HSE06 ΔSCF predicts that an N atom (bonded to 3 Ga at 1.87 to 1.98 Å and 1 Al at 1.94 Å; 3.3 Å from the defect's centre; 4.2 Å into the Al0.25Ga0.75N from the interface at the N face (000-1) of GaN) at an N vacancy (charge +3; 4.1 Å into the Al0.25Ga0.75N from the interface at the N face (000-1) of GaN) in a stack of pseudomorphic Al0.25Ga0.75N layer on a GaN(0001) substrate (remark: atoms' shifts narrowly missed their lab check; one small model of the interface; the alloy is an ordered stand-in; includes this model's interface dipole) has a N 1s BE shift (reference: mean line position inside defect-free GaN) of 1.30 eV.
optB86b-vdW gives 5-layer GaSe with AbbA CaaC AbbA CaaC AbbA stacking (site letters run upward through the stack, cations lowercase and anions uppercase) (remark: not checked against measurements; sensitive to the choice of valence shells) an interlayer adhesion energy per interface of 18.74 meV/Å^2.
HSE06-D3(BJ)//r2SCAN+rVV10 with a CCSD(T) cluster correction predicts that the reaction Cl(g) + H* → HCl(g) (abstraction by a radical) at a surface Sn atom next to Ge on H-passivated Ge(001)-(2×1) (in-plane supercell area 2.56 nm²) (remark: r2SCAN+rVV10 missed its lab check on barriers; no saddle was found) has an overall activation energy, largest rise from any state to a later one, with desorption included of 0.18 eV.
PBEsol on HSE06 geometries predicts that Nb on C's site in C [Fd-3m] (charge 0, spin 1/2, about D2d symmetry, nucleus: C with 4 C at 1.54 to 1.56 Å, 2.95 Å from the atom with the most spin, mean of 8 alike) has an isotropic ¹³C hyperfine coupling constant of 3.03 MHz, a ¹³C anisotropic hyperfine parameter b (A∥ = a + 2b) of 0.64 MHz and a spin density integrated over the atom's Voronoi cell of 0.005 electrons.